First-principles data

With rev-vdW-DF2, we obtain for the reaction MoCpN* → MoN* + (Cp)* on Mo(110) a r(Mo···C) of the scissile bond in the transition structure of 3.71 Å, a magnitude of the imaginary frequency at the transition state in the rigid-slab approximation of 76 1/cm, a Q_ads^TS (Bader, net) of -1.85 e and a ΔE_ZPE‡ for the forward reaction of 0.00 eV.